Q: What does r2SCAN+rVV10 give for tetragonal RaTe3 (radium telluride) [#113]?
A: The ΔHf is -1.04 eV per atom.

Task: estimate the Boltzmann equation in PET-OMat, on a structure that the potential relaxed and DFT didn't result for orthorhombic Fe2Al2As2O9 [#55] (temperature: 300).
Answer: MLIP-BTE ⟨κ_lat⟩ at room temperature 6.89 W/m·K, lattice contribution to the thermal conductivity at room temperature, minimized over direction (Boltzmann equation, ML interatomic potential) 4.99 W/m·K, mean lattice contribution to the thermal conductivity at room temperature with all elements monoisotopic (Boltzmann equation, machine-learnt potential) 6.90 W/m·K, phonon ⟨Γ/ω⟩ at room temperature (MLIP, BTE) 1.70 %, coherence fraction κC/κL at room temperature (MLIP, BTE) 8.00 % and τ_4ph⁻¹/τ_tot⁻¹ for heat-carrying phonons at room temperature (machine-learned potential, Boltzmann equation) 5.0 %

Q: What does r2SCAN give for cubic intermetallic Mo6OsPt [#200]?
A: The density ρ is 12.92 g cm⁻³, the cohesive energy of the solid is 5.98 eV per atom and the DOS at the Fermi level is 1.006 per eV per atom.

Task: estimate the r2SCAN result for ZrSnO4 [P2/c] (temperature: 300).
Answer: largest eigenvalue of κ_lat (r2SCAN, phonon BTE, T = 300 K) 14.25 W/m·K, Tr(κL)/3 of the isotopically pure material at room temperature (BTE, r2SCAN functional) 12.72 W/m·K, relative weight of four-phonon processes in the scattering of heat-conducting phonons at room temperature (r2SCAN Boltzmann transport) 2.6 %, phonon mean free path at which the normalized cumulative κL reaches 0.5 (BTE with r2SCAN, T = 300 K) 49.3 nm, r2SCAN phonon thermal conductivity in the a direction at room temperature from Boltzmann transport theory 14.13 W/m·K and phonon thermal conductivity along b at room temperature from r²SCAN Boltzmann transport calculations 10.30 W/m·K

Q: What does r2SCAN give for Zn2Te3O8 [C2/c]?
A: The shear modulus of elasticity is 21 GPa and the elastic modulus is 54 GPa.

Q: What does r2SCAN give for the (010) surface of triclinic BaLa2Th(BO3)4 [#2]?
A: The specific surface energy is 0.78 J/m2.

Q: What does r2SCAN+rVV10 give for orthorhombic Ag2SiTe3 [#36]?
A: The density ρ is 5.80 g cm⁻³, the energy relative to competing phases is 22 meV/atom and the cohesive energy of the solid is 3.17 eV per atom.

Task: estimate the r2SCAN+U result for orthorhombic W3Si2O12 [#60].
Answer: net magnetic moment μ 0.00 μB/atom